First-principles data

1. H interstitial in amorphous In-Zn-O (In:Zn = 1:1), 28 potential electron traps sampled, Fermi level at the conduction band bottom: HISS (remark: a learned potential made the glass) share of sites whose stable charge is +1 96 %, share of sites whose stable charge is -1 4 %
2. interstitial H in amorphous Ga-Zn oxide (Ga:Zn = 1:1), 32 sampled sites that can trap electrons, Fermi level at the conduction band minimum: HSE06 (remark: a learned potential made the glass) share of sites whose stable charge is +1 97 %, share of sites whose stable charge is -1 3 %
3. H_i defect in amorphous In-Ga-Zn oxide, cation ratio In:Ga:Zn = 5:1:3, 24 potential electron traps sampled, Fermi level at the conduction band bottom: HISS (remark: a learned potential made the glass) share of sites whose stable charge is +1 100 %
4. H_i defect in amorphous In-Ga-Zn oxide, cation ratio In:Ga:Zn = 4:1:1, 28 potential electron traps sampled, Fermi level at the conduction band bottom: HSE06 (remark: a learned potential made the glass) share of sites whose stable charge is +1 100 %
5. O vacancy occupied by a single H atom in amorphous In-Ga-Zn-O (In:Ga:Zn = 2:1:3), 19 potential electron traps sampled, Fermi level at the conduction band bottom: HISS (remark: a learned potential made the glass; not checked against measurements) share of sites whose stable charge is +1 95 %, share of sites whose stable charge is -1 5 %
6. O vacancy occupied by a single H atom in amorphous In-Ga-Zn-O (In:Ga:Zn = 1:3:2), 23 potential electron traps sampled, Fermi level at the conduction band bottom: HSE06 (relaxed in HSE06) (remark: a learned potential made the glass; not checked against measurements) share of sites whose stable charge is +1 87 %, share of sites whose stable charge is -1 13 %
7. H_i defect in amorphous In-Ga-Zn oxide, cation ratio In:Ga:Zn = 10:1:1, 28 potential electron traps sampled, Fermi level at the conduction band bottom: DD-PBE0 (remark: a learned potential made the glass) share of sites whose stable charge is +1 100 %
8. H_O in low-density a-InGaZnO$_4$ (5.24 g/cm³), 24 potential electron traps sampled, Fermi level at the conduction band bottom: HSE06 (remark: a learned potential made the glass; not checked against measurements) share of sites whose stable charge is +1 96 %, share of sites whose stable charge is -1 4 %